formula & space group & system & functional & remark & result \\
\hline
alpha-quartz silicon(IV) oxide & P3$_2$21, trigonal & N$_{O}$–S$_{O}$ pair, charge 0, spin 1/2, about C1 symmetry, nucleus: N with 2 Si at 1.68 to 1.69 Å, part of the defect and with the most spin & r2SCAN on HSE06 geometries & - & e²Qq/h (¹⁴N) 4.73 MHz; Voronoi atomic spin population ρ 0.728 electrons \\
wurtzite GaN & P63mc & interstitial Pt, charge +3, spin 1/2, about C1 symmetry, nucleus: N with 4 Ga at 1.96 to 2.03 Å and 1 Pt at 2.39 Å, 2.39 Å from the atom with the most spin & PBEsol on HSE06 geometries & this charge is never the stable one; the sign means little, as η is near 1 & e²Qq/h (¹⁴N) 1.22 MHz \\
HfO2 & Pca21 & C on O's site next to N on O's site, charge 0, spin 1/2, on the O site with 4 Hf at a mean 2.18 Å and the O site with 4 Hf at a mean 2.18 Å, about C1 symmetry, nucleus: N with 1 C at 1.45 Å and 4 Hf at 2.13 to 2.53 Å, part of the defect, 1.45 Å from the atom with the most spin & r2SCAN on HSE06 geometries & the electron may be partly the host's own; the sign means little, as η is near 1 & e²Qq/h (¹⁴N) -2.74 MHz \\
hafnium zirconate & Pc, monoclinic & N$_{O}$–Si$_{Hf}$ pair, polar orthorhombic phase, Hf and Zr in alternate (001) planes, charge 0, spin 1/2, on the O site with 2 Hf and 1 Zr at a mean 2.11 Å, about C1 symmetry, nucleus: N with 1 Si at 1.83 Å, 1 Hf at 2.25 Å and 1 Zr at 2.32 Å, part of the defect and with the most spin & r2SCAN on HSE06 geometries & this charge is never the stable one & e²Qq/h (¹⁴N) 4.79 MHz; Voronoi atomic spin population ρ 0.832 electrons \\
aluminium nitride & - & Ga$_{Al}$–N$_{i}$ pair, charge +1, spin 1, about Cs symmetry, nucleus: N with 4 Al at 1.84 to 1.91 Å, 3.63 Å from the atom with the most spin, mean of 2 alike & r2SCAN on HSE06 geometries & - & e²Qq/h (¹⁴N) -0.49 MHz; Voronoi atomic spin population ρ 0.029 electrons \\
hexagonal lanthanum sesquioxide & P$\bar{3}$m1, trigonal & Al$_{La}$–N$_{O}$ pair, charge +2, spin 1/2, on the O site with 4 La at a mean 2.39 Å, about C1 symmetry, nucleus: N with 1 O at 1.37 Å, 1 Al at 1.94 Å and 2 La at 2.65 to 2.88 Å, part of the defect and with the most spin & r2SCAN on HSE06 geometries & - & e²Qq/h (¹⁴N) -6.18 MHz; Voronoi atomic spin population ρ 0.667 electrons \\
magnesium monoxide & - & N$_{O}$–Ti$_{Mg}$ pair, charge 0, spin 1/2, about C4v symmetry, nucleus: N with 1 Ti at 1.89 Å and 5 Mg at 2.12 to 2.16 Å, part of the defect, 1.89 Å from the atom with the most spin & r2SCAN on HSE06 geometries & - & e²Qq/h (¹⁴N) -0.90 MHz; Voronoi atomic spin population ρ -0.037 electrons \\
BN & F-43m & Zn on B's site, charge 0, spin 1/2, about C3v symmetry, nucleus: N with 3 B at 1.50 to 1.53 Å and 1 Zn at 1.81 Å, 2.96 Å from the atom with the most spin, mean of 3 alike & r2SCAN on HSE06 geometries & - & e²Qq/h (¹⁴N) -1.84 MHz; Voronoi atomic spin population ρ 0.045 electrons \\